crystal	system	functional	remark	result
amorphous Al2O3 with a surface fluorine density of 7.2 nm⁻²	surface Al atom (bonded to F and 3 O, and to 2 F of the adsorbate; 3.4 Å below the adsorbate-free surface's top heavy atom) beside intact adsorbed SiF4, surface coverage 0.90 nm⁻²	r2SCAN ΔSCF on r2SCAN+rVV10 geometries	its lab check passed, but had no case like this; one small patch, and a learned potential made the glass; the surface is metastable, as it has a lower form; at best metastable, as a reacted form is lower; a bond of the surface opens	Al 2p3/2 relative binding energy (substrate line set to zero) 0.64 eV; initial-state contribution to the substrate-referenced aluminum 2p3/2 binding-energy shift 0.42 eV; Al 2p3/2 core-level shift from the substrate line (final-state part only) 0.22 eV
pristine RuAl(110)	surface Al atom (bonded to 6 Ru and 4 Al, and to 2 Co of the adsorbate; 0.1 Å below the adsorbate-free surface's top heavy atom) beside reacted dicobalt hexacarbonyl tert-butylacetylene (split into C10H9Co2O4 (on Al and Ru), 2 × CO (on Ru) and H (on Ru)), surface coverage 1.00 nm⁻²	PBEsol ΔSCF on r2SCAN+rVV10 geometries	its lab check passed, but had no case like this; other products may be lower	Al 2p3/2 relative binding energy (substrate line set to zero) 0.39 eV
pristine NiAl(110)	surface Al atom (bonded to 8 Ni and 5 Al, and to C of the adsorbate; 2.0 Å below the adsorbate-free surface's top heavy atom) beside reacted CF (split into C (on Al and Ni) and F (on Al)), surface coverage 1.08 nm⁻²	RPBE ΔSCF on r2SCAN+rVV10 geometries	its lab check passed, but had no case like this; other products may be lower	Al 2p3/2 relative binding energy (substrate line set to zero) 0.20 eV
bare AlN(10-10)	surface Al atom (bonded to 3 N, and to O of the adsorbate; 0.1 Å above the adsorbate-free surface's top heavy atom) beside the adsorbed product of the step MoO2Cl2 → MoO2Cl* + Cl*, coverage 1.08 per nm²	r2SCAN ΔSCF on r2SCAN+rVV10 geometries	its lab check passed, but had no case like this; the product may have lower forms	Al 2p3/2 relative binding energy (substrate line set to zero) 0.83 eV; initial-state contribution to the substrate-referenced aluminum 2p3/2 binding-energy shift 0.61 eV; Al 2p3/2 core-level shift from the substrate line (final-state part only) 0.22 eV